Sn₂GeSiO₈ in Cmm2, no. 35, neutral V(Sn) (site 1 of 2), 24-atom supercell, referenced to the pure elements by SevenNet-0 (machine-learned potential) => defect formation energy 10.21 eV
In₆As₃Sb₂P in P31m, no. 157 by PBE+D3 => calculated band gap 0.00 eV
Sn₂STe(11-20) surface in R-3m, no. 166, 4.3 Å slab by PBE => ionization energy 4.74 eV
AlNbO4 in Pbcn, (010) surface, 16.9 Å film by r2SCAN => calculated smallest direct gap 3.148 eV
Mg2Sn3O8 in P63mc, Au substituting for Mg (6-fold site), 1 in 4 by mBJ => net spin moment of the cell 1 μB, largest spin moment on one atom 0.602 μB
W₂Mo₂Se₅Te₃ in P3m1, no. 156, neutral V(Se) (site 4 of 5), 36-atom supercell, referenced to the pure elements by rev-vdW-DF2 => defect formation energy 3.45 eV
Mo₃Al₃SiGe₂ in C2, no. 5 by PET-OMat-S (machine-learned potential) => volume 14.9 Å³/atom
CoCdAs in P4/nmm, no. 129 by PBEsol => density of states within about 0.2 eV of the Fermi level 0.566 states/eV per atom, spin polarisation near the Fermi level -12.34 %, largest spin moment on one atom 0.736 μB, shear modulus (Hill average) 36.86 GPa, Young's modulus (Hill average) 99.31 GPa, elastic constant C11 161.2 GPa
Mo₃VS₂Te₆ in Pmm2, no. 25, Bi(Te) (next to 2 Mo and 1 V), x_Bi = 16.7% by rev-vdW-DF2 (remark: doubtful: the average over energy may be far from the value at the Fermi level itself, and can even change the other way) => density of states within about 0.4 eV of the Fermi level 0.387 states/eV per atom
lonsdaleite-type Sn(10-10) surface, slab thickness 4.0 Å, H-passivated by r2SCAN => ionization energy 5.00 eV
ScHfFe4 in F-43m, neutral Fe vacancy, 24-atom cell by PBEsol => density of states within about 0.4 eV of the Fermi level 0.983 states/eV per atom, spin polarisation near the Fermi level -5.82 %, net spin moment of the cell 18.5 μB, largest spin moment on one atom 1.607 μB
WZ InP(10-10) surface, 10.8 Å slab by PBE+D3 => electron affinity 4.18 eV; vs measured: InP (F-43m): electron affinity 4.4 eV (300 K)
ZrSi₂N₄ in Fd-3m, no. 227 by PBEsol => static permittivity 17.5
CsRbPdCl₆ in F-43m, no. 216, neutral Cuᵢ, 36-site supercell by r2SCAN => largest shift of a host atom 0.503 Å
K₄SbP₂ in Cmcm, no. 63 by r2SCAN+D3(BJ) (remark: doubtful: it includes the strain energy of another functional's geometry) => energy of formation -0.49 eV/atom
zinc-blende BN(110) surface, 10.2 Å slab by SevenNet-l3i5 (machine-learned potential) => surface energy 2.22 J/m2
TaNbC2 in P-6m2 by LDA (VWN) => density of states within about 0.4 eV of the Fermi level 0.753 states/eV per atom
InAl₅N₆ in P3m1, no. 156, Si(N) (site 6 of 6), 1 out of 24 by PBEsol (remark: doubtful) => net spin moment of the cell 0.125 μB, largest spin moment on one atom 0.020 μB
TaWS₄ in P-6m2, no. 187, P(S) (next to 3 Ta), 1 out of 16 by PBE+D3(BJ) => lattice constant a 3.229 Å, lattice constant c 12.01 Å, mean distance from the doped site to its 3 nearest neighbours 2.454 Å, change in volume per atom -0.096 %
Zr4AuP in P4/mcc by PBEsol => energy of formation -0.77 eV/atom
MoNbAs₂(10-10) surface in P-3m1, no. 164, 14.4 Å slab by PBEsol => mean distance to the nearest neighbour 2.516 Å, distance between the film's outermost nuclei 13.60 Å, shortest distance between two atoms 2.400 Å
Ti3Co in Pm-3m by PET-OMat-S (machine-learned potential) (remark: doubtful: the cell and its end members may not have kept one structure) => energy of mixing from Ti and Co in the Fm-3m structure -61.76 meV/atom
C, two-dimensional crystal by WC => work function 4.30 eV
MgCdZn₆O₈ in Cm, no. 8 by PBEsol => mean electron mass 0.14 m_e